Simulation summary

r²SCAN+rVV10 predicts that polar orthorhombic (Pca21) Hf0.5Zr0.5O2 with V on 6.25% of the cation sites and N on 3.12% of the anion sites (stress-free, one quasi-random Hf15Zr15V2O62N2 cell) has a Born effective charge Z* of V (average) of 4.71 e, a Born effective charge Z* of Hf (average) of 5.29 e, a Born effective charge Z* of Zr (average) of 5.36 e, a Born effective charge Z* of O (average) of -2.66 e and a Born effective charge Z* of N (average) of -2.28 e.